TiSi2 (Fddd), interstitial He, another low site, He next to 2 Ti and 1 Si, 1.34 Å from the nearest ideal Si site by r2SCAN => shortest He-Ti distance 1.75 Å, shortest He-Si distance 2.02 Å